Simulation summary

ordered Cs0.4Na0.6H (space group C2/m, #12) | DFT (r2SCAN) | average distance from the Cs site to its 7 nearest neighbors: 3.116 Å